First-principles data

rev-vdW-DF2 predicts that F occupying a subsurface interstitial site under the tetragonal MoSi2(110) surface with mixed Mo/Si termination (F: 1.9 at./nm², strongest-binding site 2.15–4.3 Å deep) (remark: metastable, as a structure with a displaced host atom lies over 1 eV lower) has a vertical offset of F above the highest atoms of the clean substrate of -2.86 Å, a minimum F–Si interatomic distance of 1.79 Å, a minimum F–Mo interatomic distance of 2.15 Å and a F Bader charge of -0.93 e.

DFT-HSE06 gives an interstitial Ir atom (Ir(i)) in α-aluminium oxide (space group #167) (charge 0, spin 1/2, about C1 symmetry, nucleus: Ir with 5 O at 2.01 to 2.48 Å and 1 Al at 2.18 Å, part of the defect and with the most spin) (remark: transition-metal guests' couplings missed their lab check; this charge is never the stable one; much of the isotropic part may be the PAW potential's error; the PAW potential made test molecules' isotropic parts too large; the orbital term is left out, and may be large; the isotropic part lacks core polarization; in a test radical the isotropic part was over 25% off the all-electron value) an A_iso(¹⁹³Ir) of -200 MHz.

ωB97M-V/SMD//B3LYP-D4 gives Mo–N bond scission in MoO2(OH)-NHMoO2OH (oxidized Mo nitride surface cluster) by aqueous H2O2 with retention of the O–O bond (3 additional explicit waters, etchant concentration 1 mol/L, via initial coordination of the entering group to the metal) (remark: this method missed its lab check; includes the metal's uptake of water; the metal may hold too few waters; forms with a further bridge, which can be much lower, were left out) a Gibbs free energy of the product complex relative to the separated reactants at 25 °C of -92.8 kJ mol⁻¹.

LAK on r2SCAN geometries predicts that an O atom (bonded to 1 In, 1 Ga and 1 Zn; 2.77 Å from the defect) at interstitial H (charge +1; as a hydroxyl; nearest metals Ga at 2.3 Å, Zn at 2.3 Å, Ga at 2.4 Å, Ga at 2.5 Å and In at 2.8 Å) in amorphous mixed oxide of indium, gallium and zinc in the atomic proportions 1:4:1 (remark: such values missed their lab check; a learned potential made the glass) has a ¹⁷O C_Q of 5.12 MHz.

DFT (LDA) gives ZrO2 in the monoclinic P21/c phase, La substituting on 3.12% of cation sites and H on 1.56% of anion sites (cell and ions relaxed to zero stress, single Zr31LaO63H SQS cell) an orientationally averaged static dielectric constant, clamped cell of 19.8, a minimum principal static dielectric constant (clamped, constant strain) of 16.2, an intermediate principal clamped static permittivity ε^S of 20.6 and a largest principal static relative permittivity ε^S of 22.5.

DFT-HSE06 gives C on O's site with added H near the interface of amorphous SiO2 on amorphous InGaZnO4 (1.7 Å into the amorphous InGaZnO4 from interface 1) (remark: one site in one model; the passivant doesn't stay bonded at the defect; this method missed its lab check) an A_iso(17O) of the atom with the highest spin population, q = +4 of -26.4 MHz.

HSE06 on r2SCAN geometries gives an In atom (bonded to 6 O; 3.80 Å from the defect) at an O vacancy with one H 2.3 Å away (charge -1; as H on metal; the missing O was bonded to 1 In and 2 Zn; the metals nearest to the vacant site are Zn at 1.5 Å, Zn at 1.6 Å, In at 1.8 Å, In at 3.0 Å and In at 3.7 Å) in non-crystalline In-Zn oxide of metal composition In:Zn = 5:1 (remark: such values missed their lab check, which had only other elements; a learned potential made the glass; it may ionize in a larger cell; metals trap two of the electrons, and in HSE06 such forms are almost never as stable as charge +1; the sign means little, as η is near 1) a ¹¹⁵In quadrupole coupling C_Q (eQV_zz/h) of -248 MHz.

DFT-HSE06 gives a Si vacancy near the interface of SiO2 on Si0.5Ge0.5(001) strained to Si (0.6 Å into the amorphous SiO2 from interface 1, at a site bonded to 1 Ge + 2 O + 1 Si) (remark: one site in one model; its rebonding leaves an atom further out short of a bond; not converged with the cell's size; this method missed its lab check) an ε(0/-1) − E_VBM, Si0.5Ge0.5 of 0.06 eV, a thermodynamic transition level (0/-1), energy below the conduction band edge of Si0.5Ge0.5 of 0.68 eV, a thermodynamic transition level ε(0/-1) relative to the valence band maximum of amorphous SiO2 of 4.09 eV, a (0/-1) charge transition level below the CBM of amorphous SiO2 of 3.38 eV, an ε(-1/-2) − E_VBM, Si0.5Ge0.5 of 0.63 eV and a thermodynamic transition level (-1/-2), energy below the conduction band edge of Si0.5Ge0.5 of 0.11 eV.

LAK on r2SCAN geometries predicts that In2O3 (Ia-3) with Zr on 1.56% of the In sites (4.8×10²⁰ cm⁻³) (periodic array of neutral dopants, site beside 6 O, at the undoped r2SCAN lattice, site symmetry 2, no spin-orbit coupling) (remark: not checked against measurements; another form is close in energy, and other methods may prefer it) has an EF relative to the CB edge (undoped host, equal number of excess electrons, jellium countercharge) of 0.814 eV.

DFT (LDA) predicts that Ruddlesden-Popper-type Sr3Ti2O7 (+1% biaxially strained (001) film, I4/mmm structure, axes as in the high-symmetry RP parent cell, a ≤ b) (remark: the same calculation in r2SCAN+rVV10 missed its lab check; functionals disagree on whether it's polar; its symmetry isn't settled; r2SCAN+rVV10 missed a lab check of how strain shifts anatase's soft mode) has a fractional soft-mode contribution to ε_ion along a of 0.93 and a b-axis soft-mode contribution normalized to the b-axis ionic dielectric constant of 0.93.

DFT (LDA) predicts that antipolar orthorhombic ZrO2 (Pbca) with 6.25% of the cations replaced by Al and 3.12% of the anions by Cl (cell and ions relaxed to zero stress, single Zr30Al2O62Cl2 SQS cell) (remark: not checked against measurements) has a smallest of the three pseudocubic lattice parameters of 4.977 Å, an intermediate-length cell edge in the pseudocubic setting of 5.038 Å and a pseudocubic long-axis length of 5.235 Å.

DFT-r2SCAN predicts that a Pt-for-Zr substitution (Pt(Zr)) in monoclinic zirconium oxide (space group #14) (total magnetization (μB): 0 for q = -2, 1 for q = -3) (remark: one charge is never the lowest (negative U); one charge would lose its carrier to a band; such values missed their lab check) has an E_rel (q = -2, from the q = -3 geometry) of 1.45 eV, a S (q = -2, from the q = -3 geometry) of 29, an effective vibrational energy ħΩ of the charge -2 state along the -2/-3 configuration coordinate of 45 meV and an effective vibrational energy ħΩ of the charge -3 state along the -2/-3 configuration coordinate of 34 meV.

DD-PBE0 on HSE06 geometries gives the Ag-Na pair (Ag(Zn)–Na(Zn)) in wurtzite zinc(II) oxide (charge -1, spin 1/2, about Cs symmetry, nucleus: Ag with 4 O at 2.02 to 2.26 Å, part of the defect and with the most spin) (remark: sensitive to the k-mesh) a Voronoi atomic spin population ρ of 0.427 electrons.

ωB97M-V/SMD//B3LYP-D4 gives the first intermediate for cleavage by aqueous F⁻ of the Si–N bond joining Si(NH2)2(OH) to NHSiH3 in a silicon nitride cluster model (6 further explicit waters, etchant at 1 mol/L, associative path; at this point: adduct) a Wiberg bond index of the Si–N bond to the leaving group of 0.70, an intrinsic atomic orbital partial charge on the central silicon atom of 1.77 e, an intrinsic atomic orbital (IAO) charge of the departing nitrogen of -1.16 e and a Si-F Wiberg bond order (new bond) of 0.42.

DFT-PBEsol gives an A-step kink (close-packed edge, square microfacet) on (111) terraces of cobalt metal (space group #225) (vicinal model: unreconstructed (659), interkink distance = 8.6 Å, terrace width = 8.1 Å, Co site average for coordination 7 within 2.94 Å) an atomic shift from the bulk-truncated position perpendicular to the vicinal plane (positive toward the vacuum) of -0.11 Å, an average relative bond-length change Δd/d_bulk of -2.0 %, a centre of gravity of the occupied d states referenced to the Fermi energy of -2.02 eV and a site-resolved magnetic moment of 1.81 μB.

rev-vdW-DF2 on r2SCAN+rVV10 geometries predicts that one Ne atom in glassy MgSiO3 (at the minimum-energy site of one simulation cell, centre 2.51 Å from the closest atom of the guest-free glass, closest contact Ne···O = 2.68 Å) (remark: not checked against measurements; a learned potential made the glass) has an energy of solution from the gas phase (negative if energetically favourable) of 0.07 eV.